{"formula": "CdInGaSe4", "sg": "I-4", "xc": "r2SCAN meta-GGA", "orientationally averaged effective hole mass (harmonic average) [m0]": 0.344}
{"formula": "SrIn2P2", "sg": "P6_3/mmc", "xc": "DFT (PBE)", "orientationally averaged effective hole mass (harmonic average) [m0]": 0.103}